First-principles data

[r²SCAN] orthorhombic scandium palladium germanide Sc₅Pd₄Ge₆ (Immm): E_f = -0.9 eV per atom
[r²SCAN] rhombohedral titanium platinum nitride Ti₃PtN (R3̄c): E_f = -1.4 eV per atom
[r²SCAN] monoclinic intermetallic SrMg₁₁Cu (C2/m): E_f = 0.0 eV per atom
[r2SCAN+rVV10] tetragonal strontium palladium telluride SrPdTe (I4₁md): E_f = -1.3 eV per atom
[r2SCAN+rVV10] tetragonal P₄O₆S₄ (I4̄c2): E_f = -1.4 eV per atom
[r2SCAN+U+rVV10] Mn2(OH)2BrCl (P3m1): E_f = -1.5 eV per atom
[r2SCAN+U+rVV10] cubic cesium calcium manganese chloride Cs₂CaMnCl₆ (Fm3̄m): E_f = -2.3 eV per atom
[r2SCAN+rVV10] orthorhombic barium calcium manganese telluride BaCaMnTe₃ (Cmcm): E_f = -1.5 eV per atom
[r2SCAN+rVV10] hexagonal cesium neptunium telluride CsNpTe₂ (P6₃/mmc): E_f = -1.4 eV per atom
[r2SCAN+U] CaMn2O4 (Pnma): E_f = -2.4 eV per atom
[r²SCAN] monoclinic intermetallic La₄Al (C2/m): E_f = -0.2 eV per atom
[r2SCAN+U+rVV10] trigonal rubidium manganese neptunium bromide RbMnNpBr₆ (P3̄1c): E_f = -1.7 eV per atom
[r2SCAN+rVV10] rhombohedral rubidium strontium bromide Rb₆SrBr₈ (R3̄): E_f = -2.1 eV per atom
[r2SCAN+U+rVV10] monoclinic potassium zinc manganese chloride KZnMnCl₅ (C2/c): E_f = -1.7 eV per atom
[r2SCAN+rVV10] BaSnOTe (Pnma): E_f = -1.8 eV per atom
[r²SCAN] Mg6Ag5Bi (Immm): E_f = -0.2 eV per atom